Computed values

- amorphous InGaZnO4 with a low mass density of 5.24 g cm⁻³, O atom (bonded to 2 Ga and 1 Zn; 2.56 Å from the defect) at an O vacancy holding one H (charge -1; as H on metal; the missing O was bonded to 1 Ga and 2 Zn; nearest metals Zn at 1.3 Å, Zn at 1.6 Å, Ga at 1.7 Å, In at 3.1 Å and Zn at 3.5 Å): HSE06 on r2SCAN geometries (remark: such values missed their lab check; a learned potential made the glass; metals trap two of the electrons, and in HSE06 such forms are almost never as stable as charge +1) quadrupole coupling C_Q of ¹⁷O 5.53 MHz